DFT results

Task: estimate the PBEsol result for Ga_Sn (8-fold site) in Sn3PtBa (I4mm) (1 in 15).
Answer: ΔE_sub 0.16 eV

Task: estimate the HSE06 result for Li_i⁰ in InCd2Sc3O8 (Cm) (28-atom cell).
Answer: computed widest band gap in the vicinity of the Fermi level 2.926 eV and computed energy gap between occupied and unoccupied states 0.000 eV